[PBEsol] tetragonal Nb2Pd(101) surface [I4/mcm, #140], 9.9 Å thick film: surface energy γ = 2.36 J m-2
[LDA] tetragonal Mn5ZnGa4(101) surface [P4/mmm, #123], 7.9 Å thick film: DOS within ~0.2 eV of E_F = 0.730 states/eV per atom, spin polarization ratio near the Fermi energy = -26.74 %, maximum spin magnetic moment on a single atom = 3.471 μ_B